{"formula": "Np₃BaTl₂O₁₂", "sg": "R3̄m", "xc": "r²SCAN", "theoretical E_gap [eV]": 0.00}